Computed values

anticotunnite magnesium germanide, element: Ge / r²SCAN, harmonic / square root of the one-axis MSD of germanium atoms at 298 K calculated with the r²SCAN functional: 0.102 Å
LiBeGe in P4/nmm, no. 129, element: Ge / r²SCAN, harmonic / square root of the one-axis MSD of germanium atoms at 298 K calculated with the r²SCAN functional: 0.110 Å